First-principles data

compound & space group & system & theory & remark & result \\
\hline
bradleyite (Na$_3$Mg(CO$_3$)(PO$_4$)) & - & n-type conduction & HSE06+SOC & - & 600 K Seebeck coefficient when doped to 1e+18 carriers per cubic centimeter -518 μV K⁻¹; 600 K Seebeck coefficient when doped to 1e+19 carriers per cubic centimeter -321 μV K⁻¹; 600 K Seebeck coefficient when doped to 1e+20 carriers per cubic centimeter -142 μV K⁻¹ \\
Cs2SiF6 & Fm-3m & holes & r²SCAN+SOC & The holes are so heavy that they may hop rather than move in bands, which the calculation assumes & 600 K Seebeck coefficient when doped to 1e+18 carriers per cubic centimeter 901 μV K⁻¹; 600 K Seebeck coefficient when doped to 1e+19 carriers per cubic centimeter 703 μV K⁻¹; 600 K Seebeck coefficient when doped to 1e+20 carriers per cubic centimeter 504 μV K⁻¹; 600 K Seebeck coefficient when doped to 1e+21 carriers per cubic centimeter 304 μV K⁻¹ \\
B4 zinc oxide & - & hole carriers & r²SCAN+SOC & The undoped crystal's own electrons and holes change the coefficient by 10 μV/K or more up to 10¹⁸ per cm³ at 900 K, and the second set's often at heavier doping and lower temperature too. Those values hang on the gap, and on giving electrons and holes the same relaxation time. r2SCAN usually makes a gap too narrow. HSE06 gives these bands a gap of 2.52 eV & 600 K Seebeck coefficient when doped to 1e+18 carriers per cubic centimeter 739 μV K⁻¹; 600 K Seebeck coefficient when doped to 1e+19 carriers per cubic centimeter 541 μV K⁻¹; 600 K Seebeck coefficient when doped to 1e+20 carriers per cubic centimeter 346 μV K⁻¹; 600 K Seebeck coefficient when doped to 1e+21 carriers per cubic centimeter 169 μV K⁻¹ \\
lanarkite (monobasic lead sulfate) & - & n-type conduction & r²SCAN+SOC & - & 600 K Seebeck coefficient when doped to 1e+18 carriers per cubic centimeter -554 μV K⁻¹; 600 K Seebeck coefficient when doped to 1e+19 carriers per cubic centimeter -357 μV K⁻¹; 600 K Seebeck coefficient when doped to 1e+20 carriers per cubic centimeter -172 μV K⁻¹; 600 K Seebeck coefficient when doped to 1e+21 carriers per cubic centimeter -48 μV K⁻¹ \\
CaMg2Bi2 & P-3m1 & electrons & HSE06+SOC & - & 600 K Seebeck coefficient when doped to 1e+18 carriers per cubic centimeter -562 μV K⁻¹; 600 K Seebeck coefficient when doped to 1e+19 carriers per cubic centimeter -395 μV K⁻¹; 600 K Seebeck coefficient when doped to 1e+20 carriers per cubic centimeter -211 μV K⁻¹; 600 K Seebeck coefficient when doped to 1e+21 carriers per cubic centimeter -70 μV K⁻¹ \\
AgIn3As2S2 & P-4m2 & electrons & r²SCAN+SOC & The undoped crystal's own electrons and holes change the coefficient by 10 μV/K or more up to 10¹⁸ per cm³ at 600 K and up to 10¹⁹ at 900 K, and the second set's often at heavier doping and lower temperature too. Those values hang on the gap, and on giving electrons and holes the same relaxation time. r2SCAN usually makes a gap too narrow. HSE06 gives these bands a gap of 0.66 eV & 600 K Seebeck coefficient when doped to 1e+18 carriers per cubic centimeter -152 μV K⁻¹; 600 K Seebeck coefficient when doped to 1e+19 carriers per cubic centimeter -94 μV K⁻¹ \\
monoclinic Be$_2$Ge$_2$AsP$_3$ & C2 & hole carriers & HSE06+SOC & - & 600 K Seebeck coefficient when doped to 1e+18 carriers per cubic centimeter 568 μV K⁻¹; 600 K Seebeck coefficient when doped to 1e+19 carriers per cubic centimeter 374 μV K⁻¹; 600 K Seebeck coefficient when doped to 1e+20 carriers per cubic centimeter 199 μV K⁻¹; 600 K Seebeck coefficient when doped to 1e+21 carriers per cubic centimeter 73 μV K⁻¹ \\
Ag2Se & Pnma & electrons & r²SCAN+SOC & The undoped crystal's own electrons and holes change the coefficient by 10 μV/K or more up to 10¹⁹ per cm³ at 300 K, up to 10²⁰ at 600 K and up to 10²⁰ at 900 K, and the second set's often at heavier doping and lower temperature too. Those values, of which some even have their sign reversed, hang on the gap, and on giving electrons and holes the same relaxation time. r2SCAN usually makes a gap too narrow. HSE06 gives these bands a gap of 0.28 eV & 600 K Seebeck coefficient when doped to 1e+18 carriers per cubic centimeter 18 μV K⁻¹; 600 K Seebeck coefficient when doped to 1e+19 carriers per cubic centimeter -5 μV K⁻¹; 600 K Seebeck coefficient when doped to 1e+20 carriers per cubic centimeter -87 μV K⁻¹ \\
rhombohedral alane & R$\bar{3}$c & n-type conduction & r²SCAN+SOC & - & 600 K Seebeck coefficient when doped to 1e+18 carriers per cubic centimeter -449 μV K⁻¹; 600 K Seebeck coefficient when doped to 1e+19 carriers per cubic centimeter -256 μV K⁻¹; 600 K Seebeck coefficient when doped to 1e+20 carriers per cubic centimeter -95 μV K⁻¹ \\
monoclinic As$_5$Te$_7$I & Cm & hole carriers & HSE06+SOC & - & 600 K Seebeck coefficient when doped to 1e+18 carriers per cubic centimeter 286 μV K⁻¹; 600 K Seebeck coefficient when doped to 1e+19 carriers per cubic centimeter 428 μV K⁻¹; 600 K Seebeck coefficient when doped to 1e+20 carriers per cubic centimeter 237 μV K⁻¹; 600 K Seebeck coefficient when doped to 1e+21 carriers per cubic centimeter 58 μV K⁻¹ \\
cubic Ba$_2$TiSnO$_6$ & Fm$\bar{3}$m & hole carriers & r²SCAN+SOC & - & 600 K Seebeck coefficient when doped to 1e+18 carriers per cubic centimeter 809 μV K⁻¹; 600 K Seebeck coefficient when doped to 1e+19 carriers per cubic centimeter 610 μV K⁻¹; 600 K Seebeck coefficient when doped to 1e+20 carriers per cubic centimeter 412 μV K⁻¹; 600 K Seebeck coefficient when doped to 1e+21 carriers per cubic centimeter 215 μV K⁻¹ \\
Zn2GeSiN4 & P21 & holes & r²SCAN+SOC & - & 600 K Seebeck coefficient when doped to 1e+18 carriers per cubic centimeter 808 μV K⁻¹; 600 K Seebeck coefficient when doped to 1e+19 carriers per cubic centimeter 610 μV K⁻¹; 600 K Seebeck coefficient when doped to 1e+20 carriers per cubic centimeter 413 μV K⁻¹; 600 K Seebeck coefficient when doped to 1e+21 carriers per cubic centimeter 222 μV K⁻¹ \\